Computed values

At the mBEEF level, τ-manganese aluminum shows a DOS near E_F (about ±0.4 eV) of 0.548 states/eV per atom, a spin polarization ratio near the Fermi energy of -44.11 % and a maximum local spin moment of 2.823 Bohr magnetons. In the lab, MnAl (τ, P4/mmm) shows an ordered moment of 1.94 μB (for Mn).
According to DFT-HSE06, Y2Cu2GeSn (P3m1) has a DOS near E_F (about ±0.2 eV) of 0.108 states/eV per atom.
At the DFT-r2SCAN level, the Sb_Ge defect (next to 4 Ir and 2 Pt) in Ir3PtGe4 (Pm) (1/16 substitution) shows a DOS near E_F (about ±0.4 eV) of 0.291 states/eV per atom.
At the SOGGA11 level, the V_Se^× defect (site 2 of 4) in Pb6SSe4Te (P1) (36-atom simulation cell, with respect to the elemental phases) (remark: doubtful: it includes the strain energy of another functional's geometry) shows a defect formation enthalpy ΔH_f of 2.24 eV.
At the vdW-DF-cx level, a CaScSb(100) slab (I4/mmm) (film thickness 4.5 Å) shows a DOS near E_F (about ±0.2 eV) of 2.053 states/eV per atom.
At the r²SCAN-L level, a Ni3ZnAl2(110) slab (P4/mmm) (film thickness 8.1 Å) shows an electron work function of 4.74 eV.
At the DFT-HSE06 level, a Zr4SiC2P(11-20) slab (P-6m2) (film thickness 8.4 Å) shows an electron work function of 3.00 eV.
According to r²SCAN+rVV10, a Ni3Te2Se4(010) slab (C2/m) (film thickness 5.5 Å) (remark: doubtful: it includes the strain energy of another functional's geometry) has a surface energy γ of 0.78 J m-2.
According to OFR2, Zr4Ti2Ge3 (Amm2) (remark: doubtful: it includes the strain energy of another functional's geometry) has a ΔH_f of -0.60 eV/atom.
According to DFT-PBEsol, YRh2B2C (Fmmm) has a volume of 12.0 Å^3/atom.
At the HLE16 level, a beta-lithium aluminium hydride(001) slab (film thickness 5.2 Å) shows an electron affinity (EA) of 2.27 eV.
According to MS-B86bl, NbRuAu (Cmcm) (remark: doubtful: it includes the strain energy of another functional's geometry) has a ΔH_f of -0.20 eV/atom.
At the DFT-HSE06 level, the Zn_Hg defect in ordered Mg0.75Hg0.25Se (Pmn2_1) (1/4 substitution) shows a calculated max. energy gap near E_F of 2.672 eV and a calculated gap between the highest occupied and lowest unoccupied levels of 2.672 eV.
At the vdW-DF2 level, a PrRh2Si2(100) slab (I4/mmm) (film thickness 4.0 Å) shows a DOS near E_F (about ±0.2 eV) of 1.612 states/eV per atom, a spin polarization ratio near the Fermi energy of 69.37 % and a maximum local spin moment of 2.158 Bohr magnetons.
According to vdW-DF2, Zn substituting for Fe in Sr3Fe3Si2SbO14 (P321) (1 in 6) (remark: not the ground state; doubtful: it includes the strain energy of another functional's geometry) has a substitution energy E_sub of 0.69 eV.
According to MACE-MPA-0 (machine-learned potential), the Sn_Pb defect in SrYPb6 (Fm-3m) (1/24 substitution) has a substitution energy E_sub of -0.10 eV.